First-principles data

Compound & Symmetry & System & Method & Remark & Result \\
\hline
amorphous InGaZnO$_4$ generated with a cooling rate of 270 K/ps & - & O atom (bonded to 1 Ga and 1 Zn; to 1 In, 1 Ga and 1 Zn without the defect; 1.47 Å from the defect) at interstitial H (charge -1; as a hydroxyl; nearest metals Ga at 2.2 Å, In at 2.6 Å, In at 2.6 Å, Zn at 2.9 Å and In at 3.4 Å) & r2SCAN & not checked against measurements; a learned potential made the glass; it may ionize in a larger cell; metals trap two of the electrons, and in HSE06 such forms are almost never as stable as charge +1; without the cell's charged background, about 0.2 eV higher per unit of positive charge; with the core hole its sign may differ & O 1s XPS binding energy shift (initial-state approximation) referenced to the mean of all O sites in the defect-free film -1.12 eV; O 1s BE shift (initial state only, same atom, defective minus pristine) -0.68 eV \\
monoclinic HfO2 & P21/c & interstitial Co, charge +3, spin 1, about Ci symmetry, nucleus: O with 4 Hf at 2.15 to 2.27 Å, 2.58 Å from the atom with the most spin, mean of 2 alike & HSE06 & the sign means little, as η is near 1 & ¹⁷O quadrupole coupling constant 1.55 MHz; electric field gradient asymmetry parameter 0.98 \\